[r2SCAN+rVV10 with HSE06 band edges] P63/mmc Li3As(0001) on P-4m2 Ga2AsP(100) [zincblende (110)]: hole barrier from Li3As into Ga2AsP = -0.0237 eV, electron barrier from Ga2AsP into Li3As = -0.702 eV
[r2SCAN+rVV10 with HSE06 band edges] SiGe(110)/RbCl(110) heterojunction: hole barrier from SiGe into RbCl = 4.22 eV, electron barrier from RbCl into SiGe = -1.07 eV
[r2SCAN+rVV10 with HSE06 band edges] P4/nmm AcOCl(001) on I-42d CdSnP2(100): hole barrier from AcOCl into CdSnP2 = -2.18 eV, electron barrier from CdSnP2 into AcOCl = 2.31 eV
[r2SCAN+rVV10 with HSE06 band edges] TiS3(101)/CdP2(100) heterojunction: hole barrier from TiS3 into CdP2 = -0.486 eV, electron barrier from CdP2 into TiS3 = -1.52 eV
[r2SCAN+rVV10 with HSE06 band edges] CsH(111)/CaF2(111) heterojunction: hole barrier from CsH into CaF2 = 7.45 eV, electron barrier from CaF2 into CsH = 1.17 eV
[r2SCAN+rVV10 with HSE06 band edges] B6P(10-11)/BaSnO3(110) heterojunction: hole barrier from B6P into BaSnO3 = 2.29 eV, electron barrier from BaSnO3 into B6P = 2.91 eV
[r2SCAN+rVV10 with HSE06 band edges] Ca4As2O(101)/rhombohedral Al2O3(0001) heterojunction: hole barrier from Ca4As2O into Al2O3 = 3.33 eV, electron barrier from Al2O3 into Ca4As2O = -3.01 eV
[r2SCAN+rVV10 with HSE06 band edges] Fm-3m MgO(100) on C2/c Ba2ZnO3(001): hole barrier from MgO into Ba2ZnO3 = -0.196 eV, electron barrier from Ba2ZnO3 into MgO = 2.03 eV